Computed values

We ran rev-vdW-DF2 on Ca2La2Pd2CuAg in Cm (at 1 GPa) and found that its theoretical VBM–CBM gap is 0.00 eV.
As measured, TlCl (CsCl structure, Pm-3m) has a band gap of 3.25 eV (4.2 K, indirect, X6+ to R6-). We ran QSGW on B1 TlCl and found that its theoretical VBM–CBM gap is 4.13 eV.